DFT results

formula  system  method  remark  result
Cr + Mo system (two neutral atoms in free space)  lowest electronic state found, spin-unrestricted  scalar-relativistic ωB97M-V  unlike r2SCAN's  number of spin-up minus spin-down electrons with the atoms 0.5 Å apart 2
P + Zr system (two neutral atoms in free space)  lowest electronic state found, spin-unrestricted  scalar-relativistic CCSD(T)  unlike r2SCAN's  number of spin-up minus spin-down electrons with the atoms 1 Å apart 1; number of spin-up minus spin-down electrons with the atoms 1.3 Å apart 1; number of spin-up minus spin-down electrons with the atoms 1.4 Å apart 1; number of spin-up minus spin-down electrons with the atoms 1.5 Å apart 1
an isolated pair of neutral Ti and Ir atoms  lowest electronic state found, spin-unrestricted  scalar-relativistic r²SCAN  -  number of spin-up minus spin-down electrons with the atoms 0.3 Å apart 5; number of spin-up minus spin-down electrons with the atoms 0.35 Å apart 1; number of spin-up minus spin-down electrons with the atoms 0.4 Å apart 1; number of spin-up minus spin-down electrons with the atoms 0.45 Å apart 3; number of spin-up minus spin-down electrons with the atoms 0.5 Å apart 3; number of spin-up minus spin-down electrons with the atoms 0.6 Å apart 3
S + Tl system (two neutral atoms in free space)  lowest electronic state found, spin-unrestricted  scalar-relativistic r²SCAN  -  number of spin-up minus spin-down electrons with the atoms 1.3 Å apart 1; number of spin-up minus spin-down electrons with the atoms 1.4 Å apart 1; number of spin-up minus spin-down electrons with the atoms 1.5 Å apart 1; number of spin-up minus spin-down electrons with the atoms 1.6 Å apart 1; number of spin-up minus spin-down electrons with the atoms 1.8 Å apart 1; number of spin-up minus spin-down electrons with the atoms 2 Å apart 1
N + Ni system (two neutral atoms in free space)  lowest electronic state found, spin-unrestricted  scalar-relativistic r²SCAN  -  number of spin-up minus spin-down electrons with the atoms 0.9 Å apart 3; number of spin-up minus spin-down electrons with the atoms 1 Å apart 3; number of spin-up minus spin-down electrons with the atoms 1.1 Å apart 3; number of spin-up minus spin-down electrons with the atoms 1.2 Å apart 3; number of spin-up minus spin-down electrons with the atoms 1.3 Å apart 3; number of spin-up minus spin-down electrons with the atoms 1.4 Å apart 3
N + Bi system (two neutral atoms in free space)  lowest electronic state found, spin-unrestricted  scalar-relativistic r²SCAN  -  number of spin-up minus spin-down electrons with the atoms 1.8 Å apart 0.00
Co + Ru system (two neutral atoms in free space)  lowest electronic state found, spin-unrestricted  scalar-relativistic PBE0  unlike r2SCAN's  number of spin-up minus spin-down electrons with the atoms 0.6 Å apart 1; number of spin-up minus spin-down electrons with the atoms 0.9 Å apart 1; number of spin-up minus spin-down electrons with the atoms 1.5 Å apart 1
As + Ru system (two neutral atoms in free space)  lowest electronic state found, spin-unrestricted  scalar-relativistic ωB97M-V  unlike r2SCAN's  number of spin-up minus spin-down electrons with the atoms 0.8 Å apart 1; number of spin-up minus spin-down electrons with the atoms 2 Å apart 1
an isolated pair of neutral S and Rb atoms  lowest electronic state found, spin-unrestricted  scalar-relativistic r²SCAN  -  number of spin-up minus spin-down electrons with the atoms 0.5 Å apart 3; number of spin-up minus spin-down electrons with the atoms 0.6 Å apart 3; number of spin-up minus spin-down electrons with the atoms 0.7 Å apart 3; number of spin-up minus spin-down electrons with the atoms 0.8 Å apart 3; number of spin-up minus spin-down electrons with the atoms 0.9 Å apart 1; number of spin-up minus spin-down electrons with the atoms 1 Å apart 1
an isolated pair of neutral Sb and Re atoms  lowest electronic state found, spin-unrestricted  scalar-relativistic ωB97M-V  unlike r2SCAN's  number of spin-up minus spin-down electrons with the atoms 0.45 Å apart 2; number of spin-up minus spin-down electrons with the atoms 1.8 Å apart 2; number of spin-up minus spin-down electrons with the atoms 2.4 Å apart 2
Ag + Pt system (two neutral atoms in free space)  lowest electronic state found, spin-unrestricted  scalar-relativistic r²SCAN  spin-contaminated, so the true ground state's may differ  number of spin-up minus spin-down electrons with the atoms 0.45 Å apart 1; number of spin-up minus spin-down electrons with the atoms 0.5 Å apart 1; number of spin-up minus spin-down electrons with the atoms 1.2 Å apart 1; number of spin-up minus spin-down electrons with the atoms 1.3 Å apart 1
Si + Tc system (two neutral atoms in free space)  lowest electronic state found, spin-unrestricted  scalar-relativistic r²SCAN  -  number of spin-up minus spin-down electrons with the atoms 1.8 Å apart 3
B + Ti system (two neutral atoms in free space)  lowest electronic state found, spin-unrestricted  scalar-relativistic r²SCAN  -  number of spin-up minus spin-down electrons with the atoms 0.1 Å apart 3; number of spin-up minus spin-down electrons with the atoms 0.125 Å apart 3; number of spin-up minus spin-down electrons with the atoms 0.15 Å apart 3; number of spin-up minus spin-down electrons with the atoms 0.2 Å apart 3; number of spin-up minus spin-down electrons with the atoms 0.25 Å apart 1; number of spin-up minus spin-down electrons with the atoms 0.3 Å apart 1
In + Lu system (two neutral atoms in free space)  lowest electronic state found, spin-unrestricted  scalar-relativistic CCSD(T)  unlike r2SCAN's  number of spin-up minus spin-down electrons with the atoms 1.4 Å apart 2
Mn + Tl system (two neutral atoms in free space)  lowest electronic state found, spin-unrestricted  scalar-relativistic MP2  unlike r2SCAN's  number of spin-up minus spin-down electrons with the atoms 2 Å apart 8
Br + Pd system (two neutral atoms in free space)  lowest electronic state found, spin-unrestricted  scalar-relativistic r²SCAN  spin-contaminated, so the true ground state's may differ  number of spin-up minus spin-down electrons with the atoms 0.35 Å apart 1
Al + Au system (two neutral atoms in free space)  lowest electronic state found, spin-unrestricted  scalar-relativistic r²SCAN  -  number of spin-up minus spin-down electrons with the atoms 1.3 Å apart 0.00; number of spin-up minus spin-down electrons with the atoms 1.4 Å apart 0.00; number of spin-up minus spin-down electrons with the atoms 1.5 Å apart 0.00; number of spin-up minus spin-down electrons with the atoms 1.6 Å apart 0.00; number of spin-up minus spin-down electrons with the atoms 1.8 Å apart 0.00; number of spin-up minus spin-down electrons with the atoms 2 Å apart 0.00
As + Hf system (two neutral atoms in free space)  lowest electronic state found, spin-unrestricted  scalar-relativistic LDA  unlike r2SCAN's  number of spin-up minus spin-down electrons with the atoms 0.9 Å apart 1
Rb + Pb system (two neutral atoms in free space)  lowest electronic state found, spin-unrestricted  scalar-relativistic r²SCAN  -  number of spin-up minus spin-down electrons with the atoms 0.35 Å apart 1; number of spin-up minus spin-down electrons with the atoms 0.4 Å apart 3; number of spin-up minus spin-down electrons with the atoms 0.45 Å apart 5; number of spin-up minus spin-down electrons with the atoms 0.5 Å apart 5; number of spin-up minus spin-down electrons with the atoms 0.6 Å apart 5; number of spin-up minus spin-down electrons with the atoms 0.7 Å apart 1
an isolated pair of neutral Sc and Cu atoms  lowest electronic state found, spin-unrestricted  scalar-relativistic MP2  less sure, as one determinant describes the pair poorly; unlike r2SCAN's  number of spin-up minus spin-down electrons with the atoms 0.25 Å apart 0.00
He + W system (two neutral atoms in free space)  lowest electronic state found, spin-unrestricted  scalar-relativistic Hartree-Fock  unlike r2SCAN's  number of spin-up minus spin-down electrons with the atoms 0.6 Å apart 4; number of spin-up minus spin-down electrons with the atoms 0.7 Å apart 4; number of spin-up minus spin-down electrons with the atoms 0.8 Å apart 4; number of spin-up minus spin-down electrons with the atoms 0.9 Å apart 4; number of spin-up minus spin-down electrons with the atoms 1.4 Å apart 6; number of spin-up minus spin-down electrons with the atoms 1.5 Å apart 6
Mg + Sn system (two neutral atoms in free space)  lowest electronic state found, spin-unrestricted  scalar-relativistic PBE0  unlike r2SCAN's  number of spin-up minus spin-down electrons with the atoms 0.9 Å apart 0.00
Si + Ni system (two neutral atoms in free space)  lowest electronic state found, spin-unrestricted  scalar-relativistic CCSD(T)  unlike r2SCAN's  number of spin-up minus spin-down electrons with the atoms 0.6 Å apart 0.00; number of spin-up minus spin-down electrons with the atoms 1.3 Å apart 0.00
Ar + La system (two neutral atoms in free space)  lowest electronic state found, spin-unrestricted  scalar-relativistic r²SCAN  -  number of spin-up minus spin-down electrons with the atoms 1.4 Å apart 3; number of spin-up minus spin-down electrons with the atoms 1.5 Å apart 1; number of spin-up minus spin-down electrons with the atoms 1.6 Å apart 1; number of spin-up minus spin-down electrons with the atoms 1.8 Å apart 1; number of spin-up minus spin-down electrons with the atoms 2 Å apart 1; number of spin-up minus spin-down electrons with the atoms 3 Å apart 3
Ne + Rb system (two neutral atoms in free space)  lowest electronic state found, spin-unrestricted  scalar-relativistic r²SCAN  -  number of spin-up minus spin-down electrons with the atoms 0.2 Å apart 3; number of spin-up minus spin-down electrons with the atoms 0.25 Å apart 3; number of spin-up minus spin-down electrons with the atoms 0.3 Å apart 3; number of spin-up minus spin-down electrons with the atoms 0.35 Å apart 1; number of spin-up minus spin-down electrons with the atoms 0.4 Å apart 1; number of spin-up minus spin-down electrons with the atoms 0.45 Å apart 1
Mn + Sr system (two neutral atoms in free space)  lowest electronic state found, spin-unrestricted  scalar-relativistic CCSD(T)  less sure, as one determinant describes the pair poorly; unlike r2SCAN's  number of spin-up minus spin-down electrons with the atoms 2.4 Å apart 5
an isolated pair of neutral Sc and Lu atoms  lowest electronic state found, spin-unrestricted  scalar-relativistic LDA  unlike r2SCAN's  number of spin-up minus spin-down electrons with the atoms 1.6 Å apart 0.00; number of spin-up minus spin-down electrons with the atoms 1.8 Å apart 0.00; number of spin-up minus spin-down electrons with the atoms 2 Å apart 0.00
O + F system (two neutral atoms in free space)  lowest electronic state found, spin-unrestricted  scalar-relativistic r²SCAN  -  number of spin-up minus spin-down electrons with the atoms 0.07 Å apart 1; number of spin-up minus spin-down electrons with the atoms 0.1 Å apart 1; number of spin-up minus spin-down electrons with the atoms 0.125 Å apart 1; number of spin-up minus spin-down electrons with the atoms 0.15 Å apart 1; number of spin-up minus spin-down electrons with the atoms 0.2 Å apart 1; number of spin-up minus spin-down electrons with the atoms 0.25 Å apart 3
an isolated pair of neutral Y and Pt atoms  lowest electronic state found, spin-unrestricted  scalar-relativistic r²SCAN  -  number of spin-up minus spin-down electrons with the atoms 0.35 Å apart 3; number of spin-up minus spin-down electrons with the atoms 0.4 Å apart 3; number of spin-up minus spin-down electrons with the atoms 0.45 Å apart 3; number of spin-up minus spin-down electrons with the atoms 0.5 Å apart 3; number of spin-up minus spin-down electrons with the atoms 0.6 Å apart 3; number of spin-up minus spin-down electrons with the atoms 0.7 Å apart 3
Y + Hg system (two neutral atoms in free space)  lowest electronic state found, spin-unrestricted  scalar-relativistic LDA  unlike r2SCAN's  number of spin-up minus spin-down electrons with the atoms 0.7 Å apart 1; number of spin-up minus spin-down electrons with the atoms 2.4 Å apart 1
N + W system (two neutral atoms in free space)  lowest electronic state found, spin-unrestricted  scalar-relativistic r²SCAN  -  number of spin-up minus spin-down electrons with the atoms 1.1 Å apart 3; number of spin-up minus spin-down electrons with the atoms 1.2 Å apart 3; number of spin-up minus spin-down electrons with the atoms 1.3 Å apart 3; number of spin-up minus spin-down electrons with the atoms 1.4 Å apart 3; number of spin-up minus spin-down electrons with the atoms 1.5 Å apart 3
Na + Pd system (two neutral atoms in free space)  lowest electronic state found, spin-unrestricted  scalar-relativistic ωB97M-V  unlike r2SCAN's  number of spin-up minus spin-down electrons with the atoms 0.6 Å apart 3